crystal  space group  case  functional  bulk modulus B0 [GPa]
GeSi7  Pm  -  GFN1-xTB (tight binding)  82
L12 PdAu3  Pm-3m  -  CHGNet 0.3.0 (machine-learned potential)  146
cubic perovskite strontium stannate  -  -  SevenNet-0 (machine-learned potential)  137
Ni2ZnSi (nickel zinc silicide)  Fm-3m, No. 225  -  PET-OMat-S (machine-learned potential)  171
CuAl3 intermetallic  P4/mmm, No. 123  -  EAM (force field)  150
In2AlAs3 (indium aluminum arsenide)  P3m1, No. 156  -  PBE  53
YSc2In2N5 (yttrium scandium indium nitride)  P1, No. 1  -  PBEsol  186
MgZn2O3 (magnesium zinc oxide)  P63mc, No. 186  at the lattice parameters of CdZn2O3  MACE-MPA-0 (machine-learned potential)  66
IrPd3 intermetallic  P-6m2, No. 187  -  SevenNet-l3i5 (machine-learned potential)  199
ordered PbS0.5Se0.5  R-3m, No. 166  -  PBE  50
GaVC2 (gallium vanadium carbide)  R3m, No. 160  -  MACE-MPA-0 (machine-learned potential)  163
Al3P2As  P3m1  -  PBEsol+D3  84
Al4NP3  R3m, No. 160  -  GFN1-xTB (tight binding)  73
ordered Hf0.75Zr0.25S1.25Se0.75  Cm, No. 8  -  PET-OMat-S+D3(BJ) (machine-learned potential)  39
Mg2TiGeO6  R3  -  rigid-ion Morse (force field)  183
Li2TaSbO6  P4/m, No. 83  -  PET-OMAD-S (machine-learned potential)  154